Simulation summary

[r2SCAN] GeSiO4 [P2/c], (001) surface, 9.3 Å film: mean distance to the closest neighbouring atom = 1.711 Å, film thickness t from the outermost nuclear positions = 8.846 Å, smallest interatomic separation = 1.617 Å
[PBE] ferroelectric orthorhombic zirconium dioxide(010) surface, 10.2 Å thick film: mean distance to the closest neighbouring atom = 2.070 Å, film thickness t from the outermost nuclear positions = 9.405 Å, smallest interatomic separation = 1.973 Å
[PBE] reidite (ZrSiO4) [I41/a], (001) surface, 8.0 Å film: mean distance to the closest neighbouring atom = 1.742 Å, film thickness t from the outermost nuclear positions = 7.020 Å, smallest interatomic separation = 1.665 Å
[PBE] Mg5SSe3Te(100) surface [Imm2], 8.6 Å thick film: mean distance to the closest neighbouring atom = 2.529 Å, film thickness t from the outermost nuclear positions = 7.397 Å, smallest interatomic separation = 2.410 Å